compound, symmetry, system, method, remark, result
Al3Sc, "Pm-3m, no. 221", substitutional rhodium on the aluminum site, DFT (r2SCAN), not checked against measurements, "formation energy relative to that of Rh's most stable site (extreme Al-rich limit, where a native defect costs no energy) 0.32 eV; formation energy relative to that of Rh's most stable site (extreme Sc-rich limit, where a native defect costs no energy) 0.00 eV; formation energy relative to that of Rh's most stable site (chemical potentials midway between their two extremes) 0.00 eV"
MoSi2, I4/mmm, Rh on Si's site, RPBE, not checked against measurements, "formation energy relative to that of Rh's most stable site (extreme Mo-rich limit, where a native defect costs no energy) 0.00 eV; formation energy relative to that of Rh's most stable site (extreme Si-rich limit, where a native defect costs no energy) 6.02 eV; formation energy relative to that of Rh's most stable site (chemical potentials midway between their two extremes) 2.00 eV"